Formula, Space group, System, Functional, Remark, Result
orthorhombic NaBa2Ni3O6, Fmmm, "neutral Ba vacancy (8-fold site), 24-atom supercell", HISS, "doubtful: the cells may be in different spin or electronic states, so their differences needn't come from the stated change", calculated width of the largest electronic gap close to E_F 1.071 eV; calculated electronic gap between occupied and empty levels 0.937 eV; maximum local spin moment 0.833 Bohr magnetons
rhombohedral Sc2GeSe4, R3m, "neutral Sc vacancy (site 2 of 2), 28-atom supercell", HSE06+D3(BJ), -, calculated width of the largest electronic gap close to E_F 0.448 eV; calculated electronic gap between occupied and empty levels 0.000 eV